Simulation summary

Task: estimate the PBEsol result for HfZr3WC5 [R3m] (+1.5% uniaxial strain along [11-20]).
Answer: lattice parameter along the a axis 3.245 Å, unit-cell parameter c 39.60 Å, crystal density 9.518 g/cc, avg. NN distance rNN 2.270 Å, shortest center-to-vertex distance in the Hf coordination polyhedron 2.280 Å and longest Hf–neighbour distance in the first coordination sphere 2.320 Å